Simulation summary

When an unsupported (011) thin film of polar orthorhombic HfO2 (space group Pmn21) with a thickness of 5 metal-atom layers (indexed on a 3.4 × 5.1 × 3.8 Å cell, with 2 H2O taken up on each face per 43 Å² cell, faces named by its polarization as cut) is calculated with PBEsol on r2SCAN+rVV10 geometries (remark: not checked against measurements; the film left that phase as it relaxed, and what it became depends on the search; sensitive to the arrangement of H), the E_vac(P+ face) − E_vac(P− face) is 0.39 eV.